DFT results

Within r2SCAN, K2SmF5 (Pnma) is found to have a depth of the self-trapped hole's level of 4.61 eV, a hole self-trapping energy of 1.89 eV and a hole hopping barrier of 0.429 eV.
Cs2AgNbS4 (Fddd) was studied in DD-RSH-CAM with spin-orbit coupling, where its calculated excess of the least direct gap over the band gap by DD-RSH-CAM equals 0.11 eV.
SrPd2Zn3 (P6/mmm) was studied in MS2, where its formation energy equals -0.5 eV/atom.
Within r2SCAN+U, Mo9O26 (P2/c) is found to have a shear modulus of 50 GPa and a Young's modulus of 128 GPa.
Within r2SCAN+rVV10, CaCdO2 (P4/mmm) is found to have a volume of 13 Å³/atom.
a (212)-oriented Ag4Zn3Al2 surface (P-1) was studied in r2SCAN+rVV10, where its surface energy equals 1.2 J/m2.
potassium hydrosulfide (P2_1/m) was studied in derived from HSE06, and from the study of self-trapping (r2SCAN+rVV10, with the carrier's self-interaction removed), with any spin-orbit correction, where its calculated band gap, with any spin-orbit shift, less the depth of the self-trapped hole's level equals 2.24 eV.
Within the study of doping limits (r2SCAN, against HSE06's band edges), Ca3SnTe4 (R-3m) is found to have a p-type doping limit above the valence-band top of -0.35 eV and a n-type doping limit below the conduction-band bottom of 1.08 eV.
Within r2SCAN+rVV10, SnV2O7 (Pa-3) is found to have a bulk modulus of 59 GPa.
melilite-type Ca2ZnGe2O7 was studied in HSE06, where its calculated least direct gap equals 4.92 eV.
Within the study of a defect (r2SCAN, against HSE06's band edges), interstitial tellurium in InTa7O19 (P-6c2) is found to have a defect's formation energy in mid-gap, under the growth that favours it of -1.91 eV and an interstitial's formation energy in mid-gap, from its element of -1.91 eV.
YWO4 (Cmmm) was studied in r2SCAN+U, where its formation energy equals -2.9 eV/atom.
Within HSE06+D3, a neutral S vacancy in BaSn3S4 (Pm) is found to have a change of the net moment by a vacancy of 0.00 μB.
ThBi (Pm-3m) was studied in r2SCAN, where its volume equals 31 Å³/atom.
Within r2SCAN, a (01-15)-oriented ordered Zr0.75Ti0.25N surface (R-3m) is found to have a surface energy of 1.9 J/m2.
Within r2SCAN, interstitial Br in Cs2K2TeO5 (P42/mnm) is found to have a volume that one added Br atom takes up of 39.6 Å³ and a change of the cell's net moment with one Br atom added of 0.97 μB.
Within r2SCAN, Pd8Zn2P (C2/m) is found to have a volume of 15 Å³/atom.
Within r2SCAN, a (110)-oriented KAgBiCl5 surface (C2/c) is found to have an ionization energy of 6.4 eV.
Ca8Pt7SiF48 (R-3) was studied in r2SCAN0, where its net magnetic moment equals 0.0 μB/atom.
A neutral zinc-site vacancy in ordered Mg0.75Zn0.25Te (P-43m) was studied in r2SCAN, where its change of the net moment by a vacancy equals 2 μB.
Within r2SCAN, Ti8CN7 (Fm-3m) is found to have a volume of 10 Å³/atom.
MnP2 (Pnnm) was studied in r2SCAN, where its net magnetic moment equals 0.0 μB/atom.
Within HSE06+D3, Cu2HgIn2S5 (Cm) is found to have a formation energy of -0.5 eV/atom.
Rb2TiTeO6 (R3) was studied in derived from HSE06, and from the study of self-trapping (r2SCAN, with the carrier's self-interaction removed), with any spin-orbit correction, where its calculated band gap, with any spin-orbit shift, less the depth of the self-trapped electron's level equals 2.82 eV.
AgBrF5 (P-1) was studied in HSE06, where its calculated least direct gap equals 2.50 eV.
Within r2SCAN, a (100)-oriented WIr2 surface (Pnma) is found to have a work function of 5.0 eV.
The (110) surface of clinopyroxene ZnSiO3 (C2/c) was studied in r2SCAN+rVV10, where its surface energy equals 1.1 J/m2.
Within the study of a defect (r2SCAN+rVV10, against HSE06's band edges), interstitial aluminum in ordered In0.875Ga0.125P (F-43m) is found to have a defect's formation energy in mid-gap, under the growth that favours it of 2.60 eV and an interstitial's formation energy in mid-gap, from its element of 1.84 eV.
magnesite (magnesium carbonate) was studied in r2SCAN+rVV10, where its depth of the self-trapped hole's level equals 2.11 eV and its hole self-trapping energy equals 0.838 eV.
Within r2SCAN, Zr3Pd12Zn (P4/mmm) is found to have a net magnetic moment of 0.0 μB/atom.
Within an optimally tuned hybrid with spin-orbit coupling, monoclinic hafnium oxide is found to have a calculated band gap of 6.4 eV. When it is measured, the band gap is 5.7 eV (monoclinic).
In2TeSe (P-6m2) was studied in r2SCAN+rVV10, where its shear modulus equals 14 GPa and its Young's modulus equals 36 GPa.